{"formula": "C2H10N2O12S4Zn3", "sg": "C2/c, no. 15", "xc": "r²SCAN+rVV10", "effective mass of electrons at an angle of 12° to [101] [m0]": 1.8, "effective mass of electrons at an angle of 15° to [10−1] [m0]": 3.7, "conduction-band effective mass along b [m0]": 22}
{"formula": "Ti3Cu2P6TeO24", "sg": "R3, no. 146", "xc": "r2SCAN", "E_above_hull [meV per atom]": 62, "E_coh [eV per atom]": 5.45, "theoretical density [g/cc]": 3.51, "E_form (SOC) [eV per atom]": -2.315}
{"formula": "YLa", "sg": "Pmmn, no. 59", "xc": "r2SCAN", "mean Bader basin volume V_Bader of La [Å³]": 37.5, "mean Bader basin volume V_Bader of Y [Å³]": 34.0}
{"formula": "Ga2Ni5Si", "sg": "I4/mmm, no. 139", "xc": "r2SCAN", "ε_1 at 633 nm": -8.9, "imaginary part of the dielectric constant at a wavelength of 633 nm": 18}
{"formula": "RuAgCl4", "sg": "P-1, no. 2", "xc": "r²SCAN+rVV10", "hole effective mass m_h* at 27° from [100] [m0]": 1.9, "hole effective mass m_h* at 2° to the [10−1] axis [m0]": 2.2}
{"formula": "La6GeSb2Te3", "sg": "C2/m, no. 12", "xc": "r²SCAN+rVV10", "computed band gap including spin-orbit coupling [eV]": 0.00}
{"formula": "Ga2ZnCuSr2", "sg": "Ibam, no. 72", "xc": "r2SCAN", "mean Bader effective charge Q_B of Sr [e]": 1.28, "mean Bader effective charge Q_B of Cu [e]": -0.44, "mean Bader effective charge Q_B of Zn [e]": -0.32, "mean Bader effective charge Q_B of Ga [e]": -0.90}
{"formula": "ZnPd4Ca5", "sg": "P4/mmm, no. 123", "xc": "r2SCAN", "interband ε_2 at 3 eV": 4.1, "interband ε_2 at 5 eV": 3.6}